Computed values

* vacancy-compensated Sr-doped Pca2₁ Hf0.5Zr0.5O2, Sr on 3.12% of cation sites and vacancies on 1.56% of O sites, (001)-oriented film at -1% epitaxial strain, biaxial, one Zr16Hf15SrO63 special quasirandom structure, uniform switching through the Pbcm phase, oxygen ions passing through the cation planes: HSE06 on r²SCAN+rVV10 geometries theoretical band gap (at the transition state) 4.99 eV
* surface reaction MoCl4(a) → MoCl3(a) + Cl(a) on the Si termination of Mo3Si(110) in the presence of 8.9 preadsorbed Si atoms per nm², surface cell area 1.35 nm²: harmonic transition-state theory on RPBE//rev-vdW-DF2 (remark: no saddle was found on the path; may be too fast, as any rise to the separated fragments isn't counted) log10 of the forward rate constant in s⁻¹ (200 °C) 13.0, log10 of the forward rate constant in s⁻¹ (300 °C) 13.1, log10 of the forward rate constant in s⁻¹ (400 °C) 13.1, log10 of the reaction probability per collision from the gas (300 °C) -1.4
* the aqueous cleavage of the Si-O bond of SiF3-OSi(NH2)3 (a cluster model of silicon oxynitride) by water (helped by H3PO4), 3 further explicit waters, etchant at 1 mol/L, an alternative to the lowest path found, associative path: LC-ωPBE-D3(BJ)/SMD//B3LYP-D4 (remark: this method missed its lab check; rough, as a constrained structure stands in for a saddle) Gibbs energy barrier at 25 °C (largest rise from the reactants or any minimum reached first) 43.5 kJ/mol
* 4H-SiC, carbon-phosphorus pair (C_i–P_C), k-type C site, M = 1 μB (q = +2), M = 0 μB (q = +1), metastable structure at q = +1: HISS (remark: the pair isn't bound at some charges; this method missed its lab check) transition level above valence band (+2/+1) 1.49 eV, transition level below conduction band (+2/+1) 2.19 eV